Formula; Symmetry; System; Theory; Energy of the lowest unoccupied d state above the CBM (G0W0 from r2SCAN+U) [eV]
spinel Mn ferrite; Fd-3m; start: r²SCAN+U; spin-polarised G₀W₀@r²SCAN+U; 0.00